Computed values

r2SCAN meta-GGA gives tetragonal Y2ScInO (P4/mmm, No. 123) an elastic shear modulus of 53.7 GPa, a Young modulus of 135 GPa, a lateral contraction ratio ν of 0.25, a density of 5.75 g/cm³, a hydrostatic bulk modulus of 90.2 GPa and a universal anisotropic index of 0.25.

r2SCAN meta-GGA predicts that tetragonal Sc2PtZn (P4/mmm, No. 123) has an elastic shear modulus of 50.0 GPa, a Young modulus of 130 GPa, a lateral contraction ratio ν of 0.30, a density of 8.06 g/cm³, a hydrostatic bulk modulus of 108 GPa and a universal anisotropic index of 0.63.